Within r2SCAN meta-GGA, triclinic ZnGa3ON3 in P1, No. 1 is found to have a G-modulus of 87.9 GPa, a Young's modulus of 226 GPa, a Poisson ratio (ν) of 0.28, a D_calc of 5.98 g/cm³, an incompressibility K of 175 GPa and a universal anisotropy index A^U of 0.13.